Within rev-vdW-DF2, the band of the Si-O stretch of O bonded to Mo and Si (mixed with the Mo-O stretch of O bonded to Mo and Si; one mode per cell) at the reacting site after the step O-MoCl4* + BEt3 → O-MoEtCl3* + BEt2Cl (earlier: MoCl5 binds at O-H and loses Cl as HCl) on α-cristobalite SiO2(101) with a single-silanol density of 4.9 nm⁻² (supercell cross-section 1.6 nm²) (remark: not checked against measurements; the product may have lower forms) is found to have an infrared intensity I⊥ (per cell, field perpendicular to the surface plane) of 460 km/mol. Within PBEsol, the band of the symmetric N-H stretch of NH2 bonded to Si (one mode per cell) at the reacting site before the step N-H* + N-HfCl3* → (N)2HfCl2* + HCl (earlier: HfCl4 binds at N-H and loses Cl as HCl) on β-phase Si3N4 (0001) surface with areal densities of 6.0 NH2/nm² and 6.0 NH/nm² (supercell cross-section 1.5 nm²) (remark: not checked against measurements) is found to have an infrared intensity I⊥ (per cell, field perpendicular to the surface plane) of 5.5 km/mol. Within r2SCAN+rVV10, the band of the rock of CH3 bonded to Ga and Mo (the higher in wavenumber of 2 such; one mode per cell) at the reacting site after the step GaMe3 → GaMe2* + Me* on pristine Mo(110) (supercell cross-section 1.1 nm²) (remark: not checked against measurements; the product may have lower forms) is found to have an infrared intensity I⊥ (per cell, field perpendicular to the surface plane) of 0.0 km/mol. The band of the Si-Si stretch of SiH2 bonded to two Si (mixed with the Si-Si stretch of SiH3 bonded to Si; one mode per cell) at the reacting site before the step Si2H5* → SiH* + SiH4(g) (at two bonded surface atoms (Si-Si2H5 and Si-H)) on otherwise H-covered Si(110) (1.3 nm² cell) was studied in PBEsol (remark: not checked against measurements; less sure, as it couples to atoms that were held; rough, from few k-points), where its integrated IR absorption intensity per cell, summed over both in-plane polarisations equals 11 km/mol. Within r2SCAN+rVV10, the band of the antisymmetric Hf-O stretch of O bonded to three Hf (mixed with the skeletal bend at Hf bonded to seven O; one mode per cell) at the reacting site before the step HfCl3* → HfCl2* + Cl* (earlier: HfCl4 dissociates at its bond to Cl) on bare monoclinic HfO2 (-111) slab (supercell cross-section 1.3 nm²) (remark: not checked against measurements) is found to have an infrared intensity I⊥ (per cell, field perpendicular to the surface plane) of 65 km/mol. The band of the bend of OH bonded to two Zr (the higher in wavenumber of 2 such; one mode per cell) at the reacting site before the step O-HfCl3* + H2O → O-HfCl2(OH)* + HCl (earlier: HfCl4 binds at O-H and loses Cl as HCl) on hydroxylated monoclinic ZrO2(-111), with 4.5 bridging OH per nm² (1.3 nm² cell) was studied in PBEsol (remark: not checked against measurements), where its infrared intensity I⊥ (per cell, field perpendicular to the surface plane) equals 0.3 km/mol. The band of the symmetric Co-N stretch of NH bonded to C and two Co (mixed with the motion of the slab's own bonds; one mode per cell) at the reacting site after the step aniline → NHPh* + H* (aniline dissociates at a bond to H) on bare Co(0001) (0.8 nm² cell) was studied in rev-vdW-DF2 (remark: not checked against measurements; the product may have lower forms), where its infrared intensity I⊥ (per cell, field perpendicular to the surface plane) equals 0.8 km/mol. The band of the umbrella of CH3 bonded to Si (2 modes per cell) at the reacting site before the step O-H* + O-SiMe2(NMe2)* → (O)2SiMe2* + HNMe2 (earlier: SiMe2(NMe2)2 binds at O-H and loses NMe2 as HNMe2) on amorphous InGaZnO4 with 6.9 OH per nm² (1.2 nm² cell) was studied in r2SCAN+rVV10 (remark: not checked against measurements; one small patch, and a learned potential made the glass), where its infrared intensity I⊥ (per cell, field perpendicular to the surface plane) equals 30 km/mol. Within PBEsol, the band of the Si-H stretch of SiH bonded to two Ge and Si (one mode per cell) at the reacting site after the step SiH3CH3(g) → SiH2CH3* + H* (at the two atoms of one dimer (bare Si and bare Si)) on bare Si0.25Ge0.75(001)-2×1 (supercell cross-section 2.5 nm²) (remark: not checked against measurements; the product may have lower forms; rough, from few k-points) is found to have an integrated IR absorption intensity per cell, summed over both in-plane polarisations of 8.2 km/mol. The band of the torsion of CH3 bonded to N (mixed with the symmetric Ru-N stretch of N bonded to two C and two Ru; motion of the slab's own bonds; one mode per cell) at the reacting site after the step SiMe3(NMe2) → SiMe3* + NMe2* on Ru(0001), with a quarter layer of O in hcp hollows (2×2) (1.0 nm² cell) was studied in rev-vdW-DF2 (remark: not checked against measurements; the product may have lower forms), where its infrared intensity I⊥ (per cell, field perpendicular to the surface plane) equals 1.0 km/mol. The band of the S-H stretch of SH bonded to Ge (one mode per cell) at the reacting site after the step H2S(g) → SH* + H* (at two bonded surface atoms (bare Ge and bare Ge)) on H-terminated Ge(110) (apart from the reaction site) (supercell cross-section 1.4 nm²) was studied in r2SCAN+rVV10 (remark: not checked against measurements; the product may have lower forms), where its infrared intensity I⊥ (per cell, field perpendicular to the surface plane) equals 0.0 km/mol. Within PBEsol, the band of the umbrella of CH3 bonded to N (mixed with the antisymmetric deformation of CH3 bonded to Si; 2 modes per cell) at the reacting site after the step SiMe3(NMe2) → SiMe3* + NMe2* on bare GaAs(110) (1.4 nm² cell) (remark: not checked against measurements; the product may have lower forms; rough, from few k-points) is found to have an integrated IR absorption intensity per cell, summed over both in-plane polarisations of 9.9 km/mol. The band of the rock of CH3 bonded to Al (the 2nd highest in wavenumber of 3 such; 4 modes per cell) at the reacting site after the step O-SiMe3* + Al2Me6 → O-Al2Me5* + SiMe4 (earlier: SiMe3(NMe2) binds at O-H and loses NMe2 as HNMe2) on hydroxylated alpha-Al2O3 (0001) carrying 15.3 × 10¹⁴ bridging OH/cm² (supercell cross-section 1.4 nm²) was studied in rev-vdW-DF2 (remark: not checked against measurements; the product may have lower forms), where its infrared intensity I⊥ (per cell, field perpendicular to the surface plane) equals 98 km/mol. Within rev-vdW-DF2, the band of the bend of NH bonded to three Ga (the lower in wavenumber of 2 such; one mode per cell) at the reacting site before the step N-H* + SiMe3(NMe2) → N-SiMe3* + HNMe2 on GaN(10-10), with one NH2 on each top Ga and one H on each top N (1.0 nm² cell) (remark: not checked against measurements) is found to have an infrared intensity I⊥ (per cell, field perpendicular to the surface plane) of 0.1 km/mol. The band of the Co-C stretch of C bonded to Co, O and three Rh (mixed with the skeletal bend at Rh bonded to C, O and 9 Rh; the lower in wavenumber of 2 such; one mode per cell) at the reacting site after the step CoCp(CO)2 → Co(C5H5)(CO)* + CO* on pristine Rh(111) (supercell cross-section 1.0 nm²) was studied in r2SCAN+rVV10 (remark: not checked against measurements; the product may have lower forms), where its infrared intensity I⊥ (per cell, field perpendicular to the surface plane) equals 2.6 km/mol. The band of the rock of PH2 bonded to Si (one mode per cell) at the reacting site after the step PH3(g) → PH2* + H* (at the two atoms of one dimer (bare Si and bare Si)) on clean Si0.75Ge0.25(001)-2×1 (2.4 nm² cell) was studied in PBEsol (remark: not checked against measurements; the product may have lower forms; rough, from few k-points), where its integrated IR absorption intensity per cell, summed over both in-plane polarisations equals 53 km/mol.